{"formula": "SiO2 in non-crystalline form", "case": "one CO2 molecule, at one supercell's bottleneck, ringed by 7 Si and 7 O atoms and centred 2.06 Å from the nearest atom of the empty host, with a closest C–O contact of 2.55 Å", "xc": "r²SCAN+rVV10", "remark": "not checked against measurements; a learned potential made the glass", "barrier to permeation (highest point of the easiest path through the glass, relative to the free gas) [eV]": 0.56, "barrier to diffusion (highest point of the easiest path through the glass, relative to the lowest site) [eV]": 1.02, "zero-point correction to the barrier to permeation [eV]": 0.04}
{"formula": "ZnInGaO4", "sg": "R3m", "case": "Gd_{In}", "xc": "DD-RSH-CAM", "distance from the Gd atom to its nearest neighbour, O (charge +2) [Å]": 2.18, "displacement of the Gd atom from the lattice site (charge +2) [Å]": 0.37, "distance from the Gd atom to its nearest neighbour, O (charge +1) [Å]": 2.28, "displacement of the Gd atom from the lattice site (charge +1) [Å]": 0.14, "distance from the Gd atom to its nearest neighbour, O (charge 0) [Å]": 2.28, "displacement of the Gd atom from the lattice site (charge 0) [Å]": 0.16}
{"formula": "single Fe atom on freestanding pristine monolayer 1H-TaS2", "case": "in its adsorbed configuration", "xc": "rev-vdW-DF2", "Bader charge of Fe [e]": 0.60, "Hirshfeld moment of Fe [μB]": 2.69, "net spin moment [μB]": 4.66, "shortest Fe-S distance [Å]": 2.15, "shortest Fe-Ta distance [Å]": 2.79}
{"formula": "gaseous TeMe(SMe)⁺", "case": "doublet, cation of: (methanethiolato)(methyl)tellurium", "xc": "ωB97X-D3(BJ)", "Hirshfeld charge on the Te atom [e]": 0.56, "Hirshfeld charge on the methyl ligand [e]": 0.14, "Hirshfeld charge on the methanethiolato ligand [e]": 0.30, "Hirshfeld spin population on the Te atom": 0.64, "Hirshfeld spin population on the methyl ligand": 0.03, "Hirshfeld spin population on the methanethiolato ligand": 0.33}
{"formula": "aqueous conversion of [Hf(H2NSO3)(OH)3(H2O)2] (distorted octahedral, singlet, ligand bound by 1 sulfuryl O) to [Hf(H2NSO3)(OH)3(H2O)3] (pentagonal bipyramidal, singlet, ligand bound by 1 sulfuryl O)", "case": "balanced by liquid water; ligand, in any protonation state: sulfamate", "xc": "ωB97M-V/SMD//B3LYP-D4 with no outer waters", "remark": "not checked against measurements", "standard Gibbs energy change at 25 °C [kJ/mol]": 28.9}
{"formula": "bare NiSi(010), in the setting Pnma, whose b is the shortest axis", "case": "Cl atom (bonded to Si of the surface; one of 2 alike) of reacted SnCl4 (split into Cl2Sn (on Ni and Si) and 2 × Cl (on Si)), coverage 0.89 per nm²", "xc": "PBEsol ΔSCF on r²SCAN+rVV10 geometries", "remark": "not checked against measurements; the thin slab distorts; the surface is metastable, as it has a lower form; other products may be lower", "core-level Cl 2p3/2 binding-energy shift (relative to Cl bonded to Sn in gaseous SnCl4, after adding the adsorbate-free surface's work function) [eV]": -2.77}
{"formula": "N vacancy close to the SiO2/GaN interface for the two polar orientations of GaN", "case": "3.9 Å into the GaN from interface 1, the Ga face, (0001), of GaN against SiO2, at a site bonded to 4 Ga, Fermi level at the VBM of GaN, against N2 molecules", "xc": "HSE06", "remark": "one site in one model; not checked against measurements", "formation energy (charge +2) [eV]": 0.61, "formation energy (charge +1) [eV]": 1.08, "formation energy (charge 0) [eV]": 3.97, "formation energy (charge -1) [eV]": 6.91}
{"formula": "bare Al(111)", "case": "Hf atom (in Cl3Hf; bonded to 3 Cl, and to 3 Al of the surface) of the adsorbed product of the step HfCl4 → HfCl3* + Cl*, coverage 0.91 per nm²", "xc": "RPBE ΔSCF on r²SCAN+rVV10 geometries", "remark": "its lab check passed, but had no case like this; its calibration, in a metal, may not carry over; the product may have lower forms; less sure for a transition metal in a compound", "core-level Hf 4f7/2 binding energy (from the Fermi level, calibrated to one measured line) [eV]": 15.76}
{"formula": "ionizing collision of an electron with a free AlH(OH)2 molecule producing Al(OH)2 + H⁺ + 2e", "xc": "r²SCAN-D4//ωB97X-D3(BJ)", "remark": "not checked against measurements", "thermochemical threshold energy at 0 K [eV]": 17.07}
{"formula": "AlN", "case": "Na_{Al}, direction-averaged, defect charge -2, carrier-phonon scattering not included", "xc": "HSE06 (partly with r²SCAN force constants) + T-matrix and Boltzmann transport", "remark": "the same calculation in r2SCAN missed its lab check on dopants that give free carriers; the defect's scattering is probably a little low", "threshold defect concentration (lowering the lattice thermal conductivity at 300 K by 10%) [cm⁻³]": 7.1e+18, "threshold defect concentration (lowering the lattice thermal conductivity at 300 K by 50%) [cm⁻³]": 1.1e+20}
{"formula": "adsorbed H2 on Mo(110)", "xc": "rev-vdW-DF2", "zero-point energy change on adsorption [eV]": 0.08, "net Bader charge on the adsorbate [e]": -0.15, "work function change on adsorption (one adsorbate per 1.12 nm²) [eV]": -0.13, "highest harmonic wavenumber of the adsorbate [cm-1]": 2545}
{"formula": "CH3C adlayer on the Mo/N-terminated β-Mo2N(001) surface", "case": "supercell area of 1.08 nm²", "xc": "RPBE//rev-vdW-DF2", "remark": "not checked against measurements; a forced packing, past saturation", "mean formation energy per adsorbate (10.2 per nm², against CH4(g) and H2(g)) [eV]": 3.26}